Task: estimate the derived from HSE06, and from the study of self-trapping (r²SCAN, with the carrier's self-interaction removed), with any spin-orbit correction result for NaLuTi$_2$O$_6$ in Pmn2$_1$.
Answer: calculated separation of the self-trapped hole level from the CBM (any SOC correction included in the gap) 2.53 eV

Task: estimate the derived from HSE06, and from the study of self-trapping (r²SCAN, with the carrier's self-interaction removed), with any spin-orbit correction result for ZnAl2O4 spinel in Fd-3m.
Answer: calculated separation of the self-trapped hole level from the CBM (any SOC correction included in the gap) 4.99 eV

Task: estimate the derived from HSE06, and from the study of self-trapping (r²SCAN, with the carrier's self-interaction removed), with any spin-orbit correction result for CaWO$_4$ (calcium tungsten oxide) in I4$_1$/a.
Answer: calculated separation of the self-trapped hole level from the CBM (any SOC correction included in the gap) 4.14 eV

Q: What does derived from HSE06, and from the study of self-trapping (r²SCAN+rVV10, with the carrier's self-interaction removed), with any spin-orbit correction give for zinc blende magnesium sulphide?
A: The calculated separation of the self-trapped hole level from the CBM (any SOC correction included in the gap) is 3.78 eV.

Q: What does derived from HSE06, and from the study of self-trapping (r²SCAN, with the carrier's self-interaction removed), with any spin-orbit correction give for zinc blende beryllia?
A: The calculated separation of the self-trapped hole level from the CBM (any SOC correction included in the gap) is 6.26 eV.

Task: estimate the derived from HSE06, and from the study of self-trapping (r²SCAN+rVV10, with the carrier's self-interaction removed), with any spin-orbit correction result for SrPbO$_2$ in Pmmn.
Answer: calculated separation of the self-trapped hole level from the CBM (any SOC correction included in the gap) 1.14 eV

Task: estimate the derived from HSE06, and from the study of self-trapping (r²SCAN, with the carrier's self-interaction removed), with any spin-orbit correction result for MgB$_2$O$_4$ (magnesium metaborate) in P2$_1$/c.
Answer: calculated separation of the self-trapped hole level from the CBM (any SOC correction included in the gap) 5.36 eV

Task: estimate the derived from HSE06, and from the study of self-trapping (r²SCAN, with the carrier's self-interaction removed), with any spin-orbit correction result for Ba$_2$SiTe$_4$ in P2$_1$/m.
Answer: calculated separation of the self-trapped hole level from the CBM (any SOC correction included in the gap) 0.72 eV

Q: What does derived from HSE06, and from the study of self-trapping (r²SCAN+rVV10, with the carrier's self-interaction removed), with any spin-orbit correction give for SrGeO2 in Pmmn?
A: The calculated separation of the self-trapped hole level from the CBM (any SOC correction included in the gap) is 1.97 eV.

Task: estimate the derived from HSE06, and from the study of self-trapping (r²SCAN, with the carrier's self-interaction removed), with any spin-orbit correction result for K2ZnTe2 in Ibam.
Answer: calculated separation of the self-trapped hole level from the CBM (any SOC correction included in the gap) 2.04 eV

Task: estimate the derived from HSE06, and from the study of self-trapping (r²SCAN+rVV10, with the carrier's self-interaction removed), with any spin-orbit correction result for Ge$_7$F$_{16}$ in Cc.
Answer: calculated separation of the self-trapped hole level from the CBM (any SOC correction included in the gap) 2.04 eV

Q: What does derived from HSE06, and from the study of self-trapping (r²SCAN, with the carrier's self-interaction removed), with any spin-orbit correction give for olivine-type LiScSiO$_4$?
A: The calculated separation of the self-trapped hole level from the CBM (any SOC correction included in the gap) is 4.54 eV.

Q: What does derived from HSE06, and from the study of self-trapping (r²SCAN, with the carrier's self-interaction removed), with any spin-orbit correction give for GeSiO$_4$ in Cmmm?
A: The calculated separation of the self-trapped hole level from the CBM (any SOC correction included in the gap) is 4.31 eV.

Q: What does derived from HSE06, and from the study of self-trapping (r²SCAN, with the carrier's self-interaction removed), with any spin-orbit correction give for PbZr$_3$O$_7$ in P2$_1$/m?
A: The calculated separation of the self-trapped hole level from the CBM (any SOC correction included in the gap) is 2.24 eV.

Task: estimate the derived from HSE06, and from the study of self-trapping (r²SCAN, with the carrier's self-interaction removed), with any spin-orbit correction result for cubic strontium titanium oxide in Pm$\bar{3}$m.
Answer: calculated separation of the self-trapped hole level from the CBM (any SOC correction included in the gap) 2.44 eV

Task: estimate the derived from HSE06, and from the study of self-trapping (r²SCAN+rVV10, with the carrier's self-interaction removed), with any spin-orbit correction result for YB$_3$O$_6$ (yttrium metaborate) in C2/c.
Answer: calculated separation of the self-trapped hole level from the CBM (any SOC correction included in the gap) 5.26 eV

Task: estimate the derived from HSE06, and from the study of self-trapping (r²SCAN, with the carrier's self-interaction removed), with any spin-orbit correction result for BaMg$_2$O$_3$ in Cmc2$_1$.
Answer: calculated separation of the self-trapped hole level from the CBM (any SOC correction included in the gap) 3.57 eV

Task: estimate the derived from HSE06, and from the study of self-trapping (r²SCAN+rVV10, with the carrier's self-interaction removed), with any spin-orbit correction result for ZnC2O4·2H2O in C2/c.
Answer: calculated separation of the self-trapped hole level from the CBM (any SOC correction included in the gap) 1.94 eV

Q: What does derived from HSE06, and from the study of self-trapping (r²SCAN, with the carrier's self-interaction removed), with any spin-orbit correction give for CaLaGa3OS6 in Cmm2?
A: The calculated separation of the self-trapped hole level from the CBM (any SOC correction included in the gap) is 2.82 eV.

Task: estimate the derived from HSE06, and from the study of self-trapping (r²SCAN+rVV10, with the carrier's self-interaction removed), with any spin-orbit correction result for Sm$_2$(CN$_2$)$_3$ in C2/m (remark: 4f levels left out).
Answer: calculated separation of the self-trapped hole level from the CBM (any SOC correction included in the gap) 2.65 eV

Q: What does derived from HSE06, and from the study of self-trapping (r²SCAN+rVV10, with the carrier's self-interaction removed), with any spin-orbit correction give for Ca$_4$N$_2$S in I4$_1$/amd?
A: The calculated separation of the self-trapped hole level from the CBM (any SOC correction included in the gap) is 1.50 eV.

Task: estimate the derived from HSE06, and from the study of self-trapping (r²SCAN, with the carrier's self-interaction removed), with any spin-orbit correction result for BaY$_2$O$_4$ (barium yttrium oxide) in Pnma.
Answer: calculated separation of the self-trapped hole level from the CBM (any SOC correction included in the gap) 3.23 eV

Q: What does derived from HSE06, and from the study of self-trapping (r²SCAN, with the carrier's self-interaction removed), with any spin-orbit correction give for Ba$_3$Mo$_2$O$_9$ in R$\bar{3}$c?
A: The calculated separation of the self-trapped hole level from the CBM (any SOC correction included in the gap) is 2.23 eV.

Q: What does derived from HSE06, and from the study of self-trapping (r²SCAN, with the carrier's self-interaction removed), with any spin-orbit correction give for L-Mg$_2$NF?
A: The calculated separation of the self-trapped hole level from the CBM (any SOC correction included in the gap) is 2.36 eV.